1. Ni at the Ru(0001)/Ta-terminated WC-type TaN(0001) coincidence interface, area per solute 1.01 nm², supercell with 16:13 surface cells, rotation angle 13.9°, in-plane strains in TaN of 2.2% and 2.2%: PBEsol (remark: the same calculation in r2SCAN missed its lab check; an idealized interface, with no sites tried inside the TaN; the conductor would break within itself first) Rice-Wang change in work of separation per solute atom, solute on the Ru fracture surface (negative if embrittling) 0.30 eV
2. Si at the coherent interface of Cu(111) with two sheets of h-BN, one solute atom per 0.66 nm², matched at 1:1 surface cells, rotated by 0°, BN strained by 0.7% and 0.7%: rev-vdW-DF2 (remark: the same calculation in r2SCAN missed its lab check; an idealized interface, with no sites tried inside the BN; includes a transfer of charge that parted faces wouldn't have) Rice-Wang ΔW_sep per solute, solute retained on the cleaved BN surface (< 0 embrittling) 4.44 eV
3. Sn at the Rh(111)/TaN(0001) coincidence interface with Ta-terminated WC-type TaN, area per solute 1.00 nm², supercell with 16:13 surface cells, rotation angle 13.9°, in-plane strains in TaN of 1.5% and 1.5%: PBEsol (remark: the same calculation in r2SCAN missed its lab check; an idealized interface, with no sites tried inside the TaN; the conductor would break within itself first) Rice-Wang change in work of separation per solute atom, solute on the Rh fracture surface (negative if embrittling) -1.28 eV
4. Nb at the (11-23)[1-100] symmetric tilt grain boundary in hcp Ru, one solute atom per 0.83 nm²: PBEsol (remark: only its sign in r2SCAN was checked against measurements) Rice-Wang change in work of separation per solute atom, solute at its most stable site on either fracture surface (negative if embrittling) 0.19 eV
5. Zn at the Σ13 (510)[001] symmetric tilt grain boundary in fcc Cu, one solute atom per 0.98 nm²: RPBE (remark: only its sign in r2SCAN was checked against measurements) Rice-Wang change in work of separation per solute atom, solute at its most stable site on either fracture surface (negative if embrittling) -0.08 eV
6. Co substituting for Cu at the coincidence interface of Al-terminated θ-CuAl2(001) with Ti(0001), 1 solute per 1.08 nm², 3:15 surface unit cell match, twist angle 15°, Ti strain 0.1% and -3.6%: PBEsol (remark: the same calculation in r2SCAN missed its lab check; an idealized interface, with no sites tried inside the Ti; the partner has distorted; the interface was relaxed in a higher electronic state; the conductor would break within itself first; the fracture surfaces are metastable) Rice-Wang change in work of separation per solute atom, solute on the Ti fracture surface (negative if embrittling) 2.08 eV
7. Ni substituting for Sc at the Σ5 (310)[001] symmetric tilt grain boundary in L12 Al3Sc, one solute atom per 1.06 nm²: r2SCAN (remark: not checked against measurements) effect of solute on work of separation, per solute atom, Rice-Wang (positive = cohesion-enhancing, negative = embrittling), without solute rearrangement to other surface sites 0.84 eV, areal change in separation energy caused by the solute, with no solute rearrangement to other sites on the fracture surface 0.13 J m⁻², FS segregation energy of the solute from a substitutional site in bulk Al₃Sc, solute remaining at the site exposed by cleavage (negative = bound) -0.38 eV
8. S at the Σ11 (113)[11̄0] symmetric tilt grain boundary of fcc Ag, one solute per 0.70 nm² of boundary area: RPBE (remark: only its sign in r2SCAN was checked against measurements) Rice-Wang change in work of separation per solute atom, solute at its most stable site on either fracture surface (negative if embrittling) -1.10 eV
9. interstitial F at the coincidence interface of B20 CoSi(001) with two sheets of graphene, 1 solute atom/0.77 nm², supercell matching 4:15 surface cells, rotation θ = 15°, ε(graphene) = 0.8%, -3%: rev-vdW-DF2 (remark: the same calculation in r2SCAN missed its lab check; an idealized interface, with no sites tried inside the graphene; the interface was relaxed in a higher electronic state) Rice-Wang ΔW_sep per solute, solute retained on the cleaved CoSi surface (< 0 embrittling) -0.88 eV
10. Hf at the Cu(111)/TaN(0001) coincidence interface with N-terminated WC-type TaN, area per solute 0.66 nm², supercell with 4:3 surface cells, rotation angle 30°, in-plane strains in TaN of -0.6% and -0.6%: r2SCAN (remark: this method missed its lab check; an idealized interface, with no sites tried inside the TaN; may depend strongly on the coverage; the two sides sheared, so it depends on the coverage; the fracture surfaces are metastable) Rice-Wang change in work of separation per solute atom, solute on the Cu fracture surface (negative if embrittling) 2.96 eV, change in work of separation per area for cleavage that leaves the solute on copper 0.71 J m⁻²
11. Ag substituting for Al at the Σ5 (310)[001] symmetric tilt grain boundary in θ-CuAl₂, one solute per 0.91 nm² of boundary area: PBEsol (remark: not checked against measurements) Rice-Wang change in work of separation per solute atom, solute at its most stable site on either fracture surface (negative if embrittling) -0.07 eV
12. F interstitial at the (101̄2) twin boundary in WC-type TaN, one solute per 0.69 nm² of boundary area: PBEsol (remark: not checked against measurements) Rice-Wang change in work of separation per solute atom, solute at its most stable site on either fracture surface (negative if embrittling) -3.41 eV
13. bcc W Σ11 (332)[11̄0] symmetric tilt grain boundary containing C, one solute per 0.94 nm² of boundary area: r2SCAN (remark: only its sign was checked against measurements) Rice-Wang change in work of separation per solute atom, solute at its most stable site on either fracture surface (negative if embrittling) 0.69 eV, Δ(2γ_int), solute at its most stable site on either fracture surface 0.12 J m⁻²
14. substitutional Ti_Ni at the coincidence boundary between NiAl (110) and bcc Ta (110), 1 solute per 0.70 nm², 2:3 surface unit cell match, twist angle 0°, Ta strain 0.1% and 0.1%: r2SCAN (remark: this method missed its lab check; an idealized interface, with no sites tried inside the Ta; the conductor would break within itself first) Rice-Wang change in work of separation per solute atom, solute on the Ta fracture surface (negative if embrittling) 0.50 eV, change in work of separation per area for cleavage that leaves the solute on tantalum 0.12 J m⁻²
15. interstitial H at the metastable form of the coincidence interface of Si-terminated NiSi2(111) with N-terminated TiN(111), one solute atom per 0.88 nm², matched at 7:12 surface cells, rotated by 10.9°, TiN strained by -2.8% and -2.8%: r2SCAN (remark: this method missed its lab check; an idealized interface, with no sites tried inside the TiN; the clean interface may be only metastable; the fracture surfaces are metastable; the conductor would break within itself first) Rice-Wang ΔW_sep per solute, solute retained on the cleaved NiSi₂ surface (< 0 embrittling) -0.79 eV, change in interfacial work of separation ΔW_sep per area, solute on the NiSi₂ side after fracture -0.14 J m⁻²
16. Ga at the bcc Mo Σ9 (114)[11̄0] symmetric tilt GB, one solute per 0.84 nm² of boundary area: PBEsol (remark: only its sign in r2SCAN was checked against measurements) Rice-Wang change in work of separation per solute atom, solute at its most stable site on either fracture surface (negative if embrittling) -1.13 eV